Calculated properties

Within DFT (r2SCAN), nickelous carbonate (R-3c) (+1% [11-20] uniaxial strain) is found to have a magnetic moment per atom of 0.00 Bohr magnetons per atom.